First-principles data

RPBE run on normal Ga-O bond near the interface of a-HfO₂ on a-InGa₃Zn₂O₈, 2.2 Å into the amorphous InGa3Zn2O8 from interface 1, total charge 0, reaction: Ga-O + HF → Ga-F + H-O (remark: one path at one site in one model; the bonds that change differ from those named; an end point may not be fully relaxed; more than one step, with one saddle converged; the path dips below its end; the products have a lower arrangement; not checked against measurements) finished: reverse activation energy = 0.66 eV
PBE0-D3(BJ)//ωB97X-D3(BJ) run on gas-phase negative ion formation via e⁻ + WCl₅(OH) → WCl₄(OH) + Cl⁻ (remark: not checked against measurements) finished: 0 K thermochemical threshold energy = -1.36 eV
r2SCAN run on hcp Ru(10-10) with one adsorbed O atom per cell, cut with its top layer 0.78 Å above the next, 92 Å² surface cell finished: average Ru-O bonding distance, added atoms to substrate atoms = 2.02 angstrom
B3LYP-D4/C-PCM with 12 explicit outer waters run on [Ga(C₂H₃O₃)(H₂O)₄]²⁺(aq), octahedral, singlet, ligand bound by 1 alcohol OH and 1 carboxyl O, protonated at coordinated alcohol O; ligand, in any protonation state: glycolate finished: mean length of the Ga–O bonds to the ligand's carboxyl donors = 1.956 angstrom, mean bond length from Ga to the ligand's alcohol OH = 2.038 Å, mean Ga–O(aqua) distance = 1.993 angstrom, total number of HBs donated to the outer solvating waters = 9, total number of HBs accepted from the outer solvating waters = 2
PBEsol run on NiSi₂, type-B ledge (close-packed, with a triangular microfacet as its riser) on the (111)-oriented surface, fluorite structure, unreconstructed, terrace ending in a whole Si-Ni-Si layer, one layer high, from the vicinal (221) surface with terraces 11.0 Å wide, third lowest-energy edge termination in PBEsol at midway chemical potentials, whose least coordinated atom is Si with 4 neighbours, with 1 more Si atom per period than the crystal and its terraces would have, for the Si atom with 9 neighbours within 2.80 Å finished: displacement Δz from the ideal bulk site along the outward normal of the vicinal surface = 0.33 angstrom, mean bond-length relaxation (d − d_bulk)/d_bulk = 2.7 %
ωB97X-D3(BJ) run on gaseous Pt(acac)2⁺, doublet, cation of: bis(acetylacetonato)platinum finished: Pt partial atomic charge (Hirshfeld) = 0.59 e, Hirshfeld charge on each acetylacetonato ligand = 0.21 e, Pt Hirshfeld spin population = 0.49, Hirshfeld spin population on each acetylacetonato ligand = 0.25
r2SCAN molecular dynamics run on Si (Fd3̄m), recoil event initiated on the silicon sublattice, single 10.9 eV recoil event, 4 Si nearest neighbours, 144-atom supercell at 0 K, initial velocity ~3° from [1̄1̄1̄] and 69° from the vector to one of those neighbours, aimed to miss the Si atom 4.0 Å ahead by 2.0 Å finished: PKA kinetic energy at t = 37.09 fs = 3.26 eV, PKA kinetic energy at t = 57.81 fs = 1.20 eV, PKA kinetic energy at t = 85.08 fs = 0.70 eV
r2SCAN+rVV10 run on am-SiO₂ with a surface OH concentration of 4.1 per nm², surface O atom (bonded to Si; accepting an H bond from N, accepting an H bond from O; 0.4 Å below the adsorbate-free surface's top heavy atom) beside reacted SiMe3(NEt2) (turned into C7H20NSi (with H from the slab, with no bond to the surface)), coverage = 0.69/nm2 (remark: one small patch, and a learned potential made the glass; the surface is metastable, as it has a lower form; other products may be lower) finished: bond length d(O-Si) = 1.58 angstrom, H···acceptor distance of the hydrogen bond accepted from O = 1.65 angstrom, H···acceptor distance of the hydrogen bond accepted from N = 1.44 angstrom
optB88-vdW//r2SCAN+rVV10 run on bare TiN(100), MoOF4 adsorbed on a full inhibitor layer of aniline (bound by aniline → C6H6N* + ½ H2; 4.5 per nm²), 1.78 nm² cell (remark: not checked against measurements; the adsorbed precursor is ionized, so this holds only at about one per cell) finished: ΔE_ads for the molecularly adsorbed state (negative = stable) = -0.89 eV
r2SCAN run on Ti atom occupying an Ta site in amorphous TaC, unweighted average over sites (remark: not checked against measurements; a learned potential made the glass; sites were chosen for an easy hop of the host's atom) finished: E_b(solute–V_Ta), neighbouring pair, positive for attraction = -0.06 eV, E_m (hop into adjacent Ta vacancy) = 0.93 eV, difference in vacancy-mediated diffusion activation energy from Ta self-diffusion, taken as barrier difference less vacancy binding energy = -0.43 eV
B3LYP-D4/C-PCM with no outer waters run on aqueous [In(C2H8N2)2(H2O)2]³⁺, octahedral, singlet, ligand bound by 4 amine N; ligand, in any protonation state: ethylenediamine finished: shortest bond length from In to the ligand's amine N = 2.252 Å, longest bond length from In to the ligand's amine N = 2.272 Å, distance between indium and the coordinated water oxygen = 2.288 angstrom
PW6B95-D3(BJ)//ωB97X-D3(BJ) run on gas-phase formation of Si(CH₃)₃(OCHO) and HCl from SiCl(CH₃)₃ and HCOOH by protonolysis finished: enthalpy of reaction at 298 K = 6.5 kJ mol⁻¹
r2SCAN run on AlN, Oᵢ defect, in the energetically most favorable arrangement on its migration route (remark: not checked against measurements) finished: lowest principal value of the force dipole tensor at defect charge q = -2, Fermi level at the top of the valence band (positive when it dilates the crystal) = 3.8 eV, P_2 (principal elastic dipole components ordered P_1 ≤ P_2 ≤ P_3, positive = expansive), q = -2, E_F = E_VBM = 20.8 eV, largest principal value of the elastic dipole tensor in charge state -2 with the Fermi level at the VBM (positive for lattice expansion) = 20.8 eV
PBEsol on HSE06 geometries run on InP, V_P–V_In center, charge -1, spin 1/2, about C3v symmetry, nucleus: P with 4 In at 2.56 Å, 6.33 Å from the atom with the most spin, mean of 3 alike (remark: this charge is never the stable one; the isotropic part lacks core polarization; in a test radical the isotropic part was over 25% off the all-electron value) finished: ³¹P isotropic hyperfine interaction a_iso = 18.8 MHz, dipolar ³¹P hyperfine coupling T (A∥ = A_iso + 2T) = 2.62 MHz
RPBE at r2SCAN's lattice run on InGaZnO₄ (P2/m), Oᵢ defect, row-ordered Ga/Zn, charge state +1, C1 symmetry (close to Cs) finished: length of the defect's O-O bond = 1.404 angstrom
r2SCAN run on Ag (Fm3̄m) (remark: not checked against measurements) finished: ballistic conductance per cross-sectional area of the bulk crystal for [100] transport at 300 K = 0.856 ×10¹⁵ S/m²